Simulation summary

| Compound | System | Theory | Remark | Adsorption energy (negative if bound) [eV] |
|---|---|---|---|---|
| MeOH adsorbed on α-cristobalite SiO2(101) with 4.9 F per nm² | adsorbed as the whole molecule, 0.61 per square nanometre | rev-vdW-DF2//r2SCAN+rVV10 | not checked against measurements | -0.35 |